Calculated properties

SrSi4O9 (C2) by PBEsol → Debye temperature (elastic) 677.6 K
Hf2ZrPd4Ge2Si2 (Immm) by PBEsol → Debye temperature (elastic) 387.8 K
RbMg3CdP3 (Pmm2), on the lattice of CsMg3CdP3 by PBEsol → Debye temperature (elastic) 235.2 K
AgNaI6 (P-1) by HSE06 → Debye temperature (elastic) 78.35 K
Au2Sr (P6/mmm), using the BaAu2 cell parameters by PBEsol → Debye temperature (elastic) 128.5 K
MgCa2O3 (P-3m1) by r2SCAN → Debye temperature (elastic) 702.6 K
Al5Sr4Si (Amm2) by r2SCAN → Debye temperature (elastic) 327.9 K
TiTa (Pmmn) by HSE06 → Debye temperature (elastic) 301.8 K
2H-LiTaSe2 (P63/mmc) by PBEsol → Debye temperature (elastic) 322.0 K
SnMg2S4 (I-42m) by BLYP+D3(BJ) → Debye temperature (elastic) 262.2 K
Al5Cu4Ir (C2/m) by PBEsol → Debye temperature (elastic) 454.6 K
Rh3Sr4P (Pmm2) by PBEsol → Debye temperature (elastic) 218.5 K
CuMgP (P4/nmm) by r2SCAN → Debye temperature (elastic) 452.3 K
PtLaIn2 (Cmcm) by PBEsol → Debye temperature (elastic) 210.3 K
Sc4SbS3 (Pmm2) by PBEsol → Debye temperature (elastic) 448.1 K
Al3BP3Sb (Amm2) by MACE-MPA-0 (machine-learned potential) → Debye temperature (elastic) 440.1 K